First-principles data

PBE0-D3(BJ)//ωB97X-D3(BJ) predicts that the gas-phase dissociative electron attachment e⁻ + RhCp(CO)(PMe3) → RhCp(CO)⁻ + PMe3 (remark: not checked against measurements) has a thermochemical threshold at 0 K of 1.14 eV.
PBE0-D3(BJ) gives the gas-phase reaction PI2 → PI + I a reaction enthalpy for bond cleavage at 298 K of 204.1 kJ mol⁻¹ and a reaction entropy at 298 K and 1 bar of 111 J/(mol K).
rev-vdW-DF2 gives the conversion of adsorbed C5H4Et and one O adatom into the adsorbates cyclo[C(CH<sub>2</sub>CH<sub>2</sub>)CHCHCHCH] and OH on Mo(110) a stretched C-H bond length in the TS geometry (bond breaking) of 1.60 angstrom, a H–O distance in the transition state, forming bond of 1.12 angstrom, an imaginary frequency of the transition state (magnitude, rigid slab) of 702 cm⁻¹, a net Bader charge of the adsorbate at the transition state of -1.97 e and an E<sub>ZPE</sub>(TS) − E<sub>ZPE</sub>(IS) of -0.20 eV.
HSE06 gives fluorite-type LaH2 [Fm-3m] (r2SCAN structure) a ρ₀ × λ, isotropic constant electron mean free path of 17.5 ×10⁻¹⁶ Ω m².
ωB97X-D3(BJ) gives gaseous Ru(C2Me2)(CO)3⁺ (doublet, cation of: (2-butyne)tricarbonylruthenium) a zero-point vibrational energy of 3.027 eV.
r2SCAN+rVV10//rev-vdW-DF2 gives CHCHCHC(C)CH dissociation into CHCHCH and CHCC on the Ni-terminated (100) surface of δ-Ni<sub>2</sub>Si (lattice axes b < a < c) (remark: the same calculation in rev-vdW-DF2 missed its lab check) a forward activation barrier from the adsorbed reactant of 1.47 eV.
r2SCAN gives an O atom (bonded to 2 In and 1 Zn at 2.01 to 2.14 Å) in amorphous In-Ga-Zn oxide (In:Ga:Zn = 2:1:1) (defect-free, quenched sample 6) (remark: such values missed their lab check; a learned potential made the glass) a ¹⁷O quadrupole coupling constant (C_Q) of -3.56 MHz and an EFG asymmetry parameter η of 0.74.
ωB97M-V//ωB97X-D3(BJ) predicts that gaseous Co(MeCp)2⁺ (cation of: bis(methylcyclopentadienyl)cobalt) has a ground-state 2S + 1 value of 1.
optB88-vdW//rev-vdW-DF2 gives the cyclo[CH<sub>2</sub>CH<sub>2</sub>CH<sub>2</sub>CHCH](a) → cyclo[CH<sub>2</sub>CH<sub>2</sub>CHCHCH](a) + H(a) step on a Mo<sub>5</sub>Si<sub>3</sub>(110) slab with Si termination (remark: not checked against measurements) a ΔE of reaction with adsorbates at infinite separation of 0.38 eV.
RPBE//rev-vdW-DF2 predicts that CO/Ru(10-11) (0.93 nm² cell) (remark: a forced packing, past saturation) has a ΔE<sub>ads</sub> per adsorbate (mean, 16.2 nm^-2, negative = exothermic) of -0.64 eV.
LDA gives TiO<sub>2</sub> (anatase, 8 f.u.) with In on 2 of the Ti sites and Cl on 2 of the O sites (lowest arrangement found, stress-free, space group Cm, the ideal anatase cell's axes a ≤ b, single domain at 0 K and fixed strain) (remark: the same calculation in r2SCAN+rVV10 missed its lab check; the anatase cell is probably only metastable) a large-signal ε<sub>r</sub> (E ∥ a, ±1 MV/cm) of 20.1, a P<sub>a</sub>(1 MV/cm) − P<sub>a</sub>(0) of 1.69 μC/cm² and a dielectric energy density under a field of 1 MV/cm applied along a of 0.84 J/cm³.
r2SCAN ΔSCF on r2SCAN+rVV10 geometries predicts that a Ru atom (in C5H5Ru; bonded to 5 C, and to N of the surface) of the adsorbed product of the step RuCp2 → Ru(C5H5)* + C5H5* on pristine TiN (100) facet (coverage 0.86 per nm²) (remark: not checked against measurements; the product may have lower forms; less sure for a transition metal in a compound) has a core-level Ru 3d5/2 binding-energy shift (relative to Ru bonded to 10 C in gaseous RuCp2, after adding the adsorbate-free surface's work function) of -3.47 eV, an initial-state part of the Ru 3d5/2 shift (relative to Ru bonded to 10 C in gaseous RuCp2, after adding the adsorbate-free surface's work function) of -0.42 eV and a final-state (screening) part of the Ru 3d5/2 shift (relative to Ru bonded to 10 C in gaseous RuCp2, after adding the adsorbate-free surface's work function) of -3.05 eV.